Calculated properties

According to B2GP-PLYP-D3(BJ)//ωB97X-D3(BJ), the gas-phase dissociative electron attachment e⁻ + MoO2(NH2)(iPr-amd) → MoO2(iPr-amd) + NH2⁻ (iPr-amd: N,N'-diisopropylacetamidinato) (remark: not checked against measurements) has a thermodynamic threshold (T = 0 K) of 2.29 eV.

According to CCSD(T)//ωB97X-D3(BJ), the gas-phase dissociative ionization e⁻ + GeHEt3 → GeHEt2⁺ + C2H5 + 2 e⁻ (remark: not checked against measurements) has a thermodynamic threshold (T = 0 K) of 9.90 eV.

According to CCSD(T)//ωB97X-D3(BJ), the gas-phase dissociative electron attachment e⁻ + SeMe(NEt2) → Se(NEt2)⁻ + CH3 (remark: not checked against measurements) has a thermodynamic threshold (T = 0 K) of 0.65 eV.

At the r²SCAN-D4//ωB97X-D3(BJ) level, dissociative electron ionisation of an isolated Cr(CO)5(PF3) molecule into Cr(CO)5⁺, neutral PF3 and 2 outgoing electrons (remark: not checked against measurements; the double hybrid and the other functionals disagree; a ground state's spin is unsure) shows a thermodynamic threshold (T = 0 K) of 10.17 eV.

At the PBE0-D3(BJ)//ωB97X-D3(BJ) level, the gas-phase dissociative ionization e⁻ + Ga(NMe2)2 → Ga(NMe2) + NMe2⁺ (rearranged) + 2 e⁻ (remark: not checked against measurements) shows a thermodynamic threshold (T = 0 K) of 6.89 eV.

At the PBE0-D3(BJ)//ωB97X-D3(BJ) level, the gas-phase dissociative ionization e⁻ + NbF5(py) → NbF4(py)⁺ + F + 2 e⁻ (py: pyridine) (remark: not checked against measurements) shows a thermodynamic threshold (T = 0 K) of 11.98 eV.

According to PBE0-D3(BJ)//ωB97X-D3(BJ), the gas-phase dissociative ionization e⁻ + SnCl(NMe2) → SnCl + NMe2⁺ (rearranged) + 2 e⁻ (remark: not checked against measurements) has a thermodynamic threshold (T = 0 K) of 8.56 eV.

According to ωB97M-V//ωB97X-D3(BJ), the electron-induced gas-phase heterolytic cleavage of ZrCl3(NiPr2) to ZrCl3⁻ and NiPr2⁺ with rearrangement of the cation (remark: not checked against measurements; a ground state's spin is unsure) has a thermodynamic threshold (T = 0 K) of 7.12 eV.

At the CCSD(T)//ωB97X-D3(BJ) level, the gas-phase dissociative ionization e⁻ + PMe2(SiMe3) → PMe(SiMe3) + CH3⁺ + 2 e⁻ (remark: not checked against measurements) shows a thermodynamic threshold (T = 0 K) of 12.84 eV.

According to r²SCAN-D4//ωB97X-D3(BJ), the gas-phase ion-pair formation e⁻ + Sc(NH2)(OiPr)2 → Sc(OiPr)2⁺ + NH2⁻ + e⁻ (remark: not checked against measurements) has a thermodynamic threshold (T = 0 K) of 8.95 eV.

At the B2GP-PLYP-D3(BJ)//ωB97X-D3(BJ) level, the gas-phase dissociative electron attachment e⁻ + Hf(NMe2)3(O2CH) → Hf(NMe2)2(O2CH) + NMe2⁻ (remark: not checked against measurements) shows a thermodynamic threshold (T = 0 K) of 3.83 eV.

At the PBE0-D3(BJ)//ωB97X-D3(BJ) level, the gas-phase dissociative ionization e⁻ + CoCp(py) → CoCp⁺ + pyridine + 2 e⁻ (py: pyridine) (remark: not checked against measurements) shows a thermodynamic threshold (T = 0 K) of 8.14 eV.